First-principles data

We ran PBEsol on HSE06 geometries on the bismuth–vacancy pair (E center) (V_Si–Bi_Si) in silicon (charge +1, spin 1, about Cs symmetry, nucleus: Si with 4 Si at 2.35 to 2.36 Å, 5.89 Å from the atom with the most spin, mean of 2 alike) (remark: the ground state is unsure; not a gapped ground state in this method; the isotropic part lacks core polarization) and found that its isotropic ²⁹Si hyperfine coupling a is -5.25 MHz and its axial ²⁹Si hyperfine coupling b (A∥ = a + 2b) is -0.85 MHz. When Ti on the Si site at the tetragonal MoSi₂(110)/Si-terminated 3C-SiC(111) coincidence interface (most favorable segregation site, 1 solute per 0.71 nm², supercell with 4:9 surface cells, rotation angle 0.1°, in-plane strains in SiC of -2% and -2.3%) is calculated with r²SCAN (remark: an idealized interface, with no sites tried inside the SiC), the shortest Ti-C distance from the solute is 2.39 Å, the shortest Ti-Si distance from the solute is 2.58 Å, the shortest Ti-Mo distance from the solute is 2.64 Å, the Bader charge of the Ti solute is 1.33 e, the Hirshfeld magnetic moment of the Ti solute is 0.00 μB and the Voronoi volume of the Ti solute is 14.2 Å³. When single Nb atom on freestanding 1T-HfSe₂ monolayer with two Se vacancies at nearest sites on opposite faces is calculated with HSE06+rVV10 on r²SCAN+rVV10 geometries (remark: not checked against measurements; the empty opening is metastable), the barrier to pass through the sheet from where it lands is 1.44 eV. When PF adsorbed on Al-terminated NiAl(100) is calculated with optB88-vdW//rev-vdW-DF2 (remark: the same calculation in rev-vdW-DF2 missed its lab check; some starts fell apart, so it may be short-lived), the formation energy (against HF(g), PH3(g) and H2(g)) is -2.29 eV. We ran r²SCAN on r²SCAN+rVV10 geometries on an O atom (in C12H21O5Ti; bonded to 2 O) of the adsorbed product of the step O-Ti(C5Me5)(OMe)2* + O3 → O-Ti(OMe)2(C5Me5O3)* (earlier: Ti(C5Me5)(OMe)3 binds at O-H and loses OMe as MeOH) on hydroxylated α-cristobalite SiO₂(101) (single silanols, 4.9 OH/nm²) (surface coverage 0.61 nm⁻²) (remark: the product may have lower forms) and found that its Bader charge of O (ground state) is -0.06 e. We ran r²SCAN on r²SCAN+rVV10 geometries on a surface O atom (bonded to N and 2 Hf; 0.2 Å below the adsorbate-free surface's top heavy atom) beside reacted XeF2 (split into Xe (with no bond to the surface) and 2 × F (on Hf)) on HfO₂(001) (monoclinic, aminated, 3.8 bridging NH₂ + 3.8 bridging OH per nm²) (surface coverage 0.95 nm⁻²) (remark: the surface is metastable, as it has a lower form; other products may be lower) and found that its Bader charge of O (ground state) is -0.83 e and its Bader charge of O (with the core hole, counting its charge) is -0.47 e. When a Ga vacancy near the HfO₂/GaN(0001) interface (0.9 Å into the GaN from interface 1, the Ga face, (0001), of GaN against HfO2, at a site bonded to 3 N + 1 O, Fermi level at the VBM of GaN, against α-Ga) is calculated with HISS (remark: one site in one model; the defect moves or rebonds away from this site; includes a wider rearrangement of the stack; a hybrid's energy for a metal is a doubtful reference; not checked against measurements), the formation energy (charge +2) is 2.31 eV. When osmium incorporated on the gallium sublattice (Os_Ga) in gallium arsenide (net magnetization 0 μB (q = +1), 1 μB (q = 0)) is calculated with DD-r²SCAN (remark: such values missed their lab check), the emission width at 0 K (electron capture at charge +1) is 0.11 eV and the emission width at 0 K (hole capture at charge 0) is 0.11 eV. When Ga on Al's site next to interstitial N in wurtzite AlN (space group P63mc) (charge +2, spin 1/2, about C1 symmetry, nucleus: N with 1 N at 1.18 Å and 1 Al at 1.94 Å, part of the defect and with the most spin) is calculated with r²SCAN on HSE06 geometries, the quadrupole coupling eQVzz/h of ¹⁴N is 4.81 MHz and the net spin on the atom (in its Voronoi cell) is 0.559 electrons. We ran binary-encounter-Bethe (BEB) theory on Hartree-Fock orbitals with an ωB97M-V threshold on gaseous AlMe2(iPr-amd) (name: (N,N'-diisopropylacetamidinato)dimethylaluminium) (remark: not checked against measurements) and found that its electron energy at the peak of the ionization cross section is 75 eV. We ran rev-vdW-DF2 on CH₃* on acac-precovered CoSi(100) (mixed Co–Si termination, 2.6 acac ligands/nm²) (1.56 nm² cell, acac: acetylacetonate) and found that its shortest bond from adsorbate C to surface Co is 2.05 Å and its longest C-H bond length within the adsorbate is 1.10 Å. We ran HSE06 on strontium incorporated on the silicon sublattice (Sr_Si) in zinc-blende GeSi (ordered structure, neutral defect, Sr relaxed off-site, resembling an interstitial–vacancy pair) (remark: rough, as its electronic state depends on the k-points) and found that its distance from Sr to Ge (the 2 nearest Ge among the neighbors of Sr and of its starting site) is 2.90 Å and its distance from Sr to Ge (the 3rd to 4th nearest Ge among the neighbors of Sr and of its starting site) is 2.98 Å.